Crystal, Space group, Theory, Result
Ni₃S₂Sb₂, "C2/m, monoclinic", r²SCAN, DOS at EF with SOC 0.29 per eV per atom
Na₂CoV₂O₄F₆·2H₂O, "P2₁/c, monoclinic", r²SCAN+U, number of 3d electrons per cobalt atom in filled states 7.1; occupied Co 3d band center relative to the valence band maximum -2.40 eV; number of 3d electrons per vanadium atom in filled states 2.8; occupied V 3d band center relative to the valence band maximum -4.09 eV; number of 2p electrons per oxygen atom in filled states 4.8; occupied O 2p band center relative to the valence band maximum -3.39 eV
Ta2Cr3Si, P63/mmc, r²SCAN, interband contribution to ε2 at 0.5 eV 86; interband contribution to ε2 at 0.75 eV 54; interband contribution to ε2 at 1 eV 40; interband contribution to ε2 at 1.25 eV 50; interband contribution to ε2 at 1.5 eV 42; interband contribution to ε2 at 2 eV 33
Au₄ZnGa₂ intermetallic, "R3̄m, rhombohedral", r²SCAN, PDOS(EF) of gold 5d orbitals per eV per atom of Au 0.087; PDOS(EF) of zinc 3d orbitals per eV per atom of Zn 0.007; PDOS(EF) of gallium 4s orbitals per eV per atom of Ga 0.13; PDOS(EF) of gallium 4p orbitals per eV per atom of Ga 0.35